Calculated properties

Compound & Space group & System & Method & Remark & Top optical phonon [cm⁻¹] \\
\hline
ordered In₀.₅Al₀.₅As₀.₅P₀.₅ & Pmm2, no. 25 & - & PET-OMat-S (machine-learned potential) & without LO-TO splitting & 384 \\
ordered HfSn₀.₅Ge₀.₅O₄ & Cmmm, no. 65 & +0.5% biaxial strain in the (001) plane & PBEsol & without LO-TO splitting & 772 \\
ordered Mg₀.₅Cd₀.₂₅Zn₀.₂₅O & P4mm, no. 99 & - & PBEsol & without LO-TO splitting & 561 \\
Pd₃Pt₂Fe₂ & I4/mmm, no. 139 & - & MACE-MPA-0 (machine-learned potential) & without LO-TO splitting & 240 \\
HgZnTe2 & P3m1 & - & PBE & without LO-TO splitting & 161 \\
ordered W₀.₅Mo₀.₅SeTe & P-6m2, no. 187 & +2.4% biaxial strain in the (0001) plane & rev-vdW-DF2 & without LO-TO splitting & 320 \\
Co₃Cu₃O₈ & R-3m, no. 166 & - & SevenNet-0 (machine-learned potential) & without LO-TO splitting & 443 \\
L10 ZnNi & P4/mmm, no. 123 & +1% biaxial strain in the (001) plane & PBEsol & without LO-TO splitting & 279 \\
BaHF & F-43m, no. 216 & - & LAK & without LO-TO splitting & 758 \\
ScCo2 & Fd-3m & - & PBEsol & without LO-TO splitting & 332 \\
NbYBe₂Si₂ & P-3m1, no. 164 & - & MACE-MPA-0 (machine-learned potential) & without LO-TO splitting & 621 \\
fluorite-type Al2Cu & Fm-3m & at 20 GPa & PBEsol & without LO-TO splitting & 368 \\